DFT results

DFT (r2SCAN) predicts that La4NiRh3 (Pmm2) has a formation energy per atom of -0.66 eV atom⁻¹.